Simulation summary

DFT (PBEsol) predicts that cubic KNaCdSn in F-43m has a Poisson's ratio (Hill) of 0.277, a polycrystalline longitudinal sound velocity of 3.035 km s⁻¹, a vt (polycrystal) of 1.686 km s⁻¹ and an elastic Debye temperature θD of 187.5 K. TASK predicts that orthorhombic PbSi5C6 in Pmm2 has a hole effective mass (harmonic mean over directions) of 0.647 mₑ. MACE-MPA-0 (machine-learned potential) gives tetragonal Sr4Ti3O10 in I4/mmm ((110)-plane biaxial strain: -1.6%) a volume of 12.7 Å^3/atom. MACE-MPA-0 (machine-learned potential) gives rhombohedral ZnIrF6 in R-3 a minimum optical phonon frequency ω_min at the Γ point (imaginary modes negative) of 98.96 1/cm. DFT (PBEsol) predicts that tetragonal YRuRh2C in P4/mmm has a D(E) averaged from about 0.2 eV below to about 0.2 eV above EF of 0.629 states/eV per atom, a GH of 104.1 GPa, an E_VRH of 271.1 GPa, an elastic tensor component C11 of 385.3 GPa, an elastic tensor component C12 of 138.4 GPa and an elastic tensor component C13 of 144.7 GPa. r2SCAN+SOC predicts that orthorhombic ZrAu2In in Pmmm (remark: doubtful) has a Fermi-surface average of vF of 6.251 10⁵ m/s. DFT (PBEsol) predicts that monoclinic Sr2N2H in C2/c has an incompressibility of 42 GPa. HSE06 hybrid DFT gives orthorhombic ditungsten nitride in Pmmn a D(E) averaged from about 0.2 eV below to about 0.2 eV above EF of 0.255 states/eV per atom.